| crystal | space group | system | functional | remark | formation energy E_f [eV] |
|---|---|---|---|---|---|
| TaW₂CrN₄ | P1 | neutral vacant W site (Va_W) (site 1 of 2), 32 atoms per supercell, pure elements as reference | r2SCAN | doubtful: it includes the strain energy of another functional's geometry | 0.27 |
| Ti₃VO₆ | Pm | neutral vacant O site (Va_O) (site 5 of 6), 30 atoms per supercell, pure elements as reference | r2SCAN | doubtful: it includes the strain energy of another functional's geometry | 5.68 |
| Fe₃Pt | Pm3̄n | neutral Fe on the Pt site (Fe_Pt), Fe-rich limit, 32-atom supercell | r2SCAN | - | 0.09 |
| Y₄Rh₃Pd | P4/mmm | neutral Pd on the Rh site (Pd_Rh) (site 2 of 3), 32 atoms per supercell, pure elements as reference | HSE06 | doubtful: it includes the strain energy of another functional's geometry | 0.05 |